First-principles data

[r2SCAN ΔSCF on r2SCAN+rVV10 geometries] hydroxylated α-cristobalite SiO2(101) (single silanols, 4.9 OH/nm²), surface O atom (bonded to Si, and to Si of the adsorbate; 0.4 Å below the adsorbate-free surface's top heavy atom) beside the adsorbed product of the step O-H* + Si(nPr)(OMe)3 → O-Si(nPr)(OMe)2* + MeOH, 0.61 nm⁻² coverage (remark: its lab check passed, but had no case like this; the product may have lower forms): O 1s core-electron binding energy (CEBE) from the adsorbate-free substrate's vacuum level on a scale anchored to one measured line = 537.98 eV, O 1s relative binding energy (substrate line set to zero) = 0.01 eV, initial-state component of the O 1s binding energy shift with respect to the substrate line = 0.08 eV, final-state component of the O 1s CLS (referenced to the substrate line) = -0.07 eV